DFT results

Y₃Pd₂Zn intermetallic (space group P3̄m1, no. 164) | hybrid DFT (HSE06) | density of states within about 0.4 eV of the Fermi level: 0.543 states/eV per atom
Pb7Se6Te (space group C2/m), (001) surface, 9.6 Å film | MVS | theoretical smallest direct gap: 1.457 eV